Simulation summary

1. aqueous ligand exchange [Pd(H2O)4]²⁺ + Cl⁻ → [PdCl(H2O)3]⁺ + H2O: PBE0-D3(BJ)/SMD//B3LYP-D4 with 12 explicit outer waters (remark: the same calculation in ωB97M-V/SMD missed its lab check; the method's mean absolute error on like measurements is 2.2 log units; a structure keeps a stray imaginary mode) log stability constant (log₁₀ K) at 25 °C 5.1
2. freestanding ZrO2 membrane with (011) faces and 8 cation layers, derived from the polar oIII polymorph (Pca2_1), polar axis c, with 3 × (O replaced by NH) on each face per 38 Å² cell: LDA on r2SCAN+rVV10 geometries (remark: not checked against measurements; includes the effect of the field from its faces' net charge; it may have no barrier to the lower form; rough, as the bare film leaves this phase; only metastable) substitution energy relative to the clean slab, per O replaced by NH, with NH3 as reactant and H2O as by-product (negative if exothermic) 1.220 eV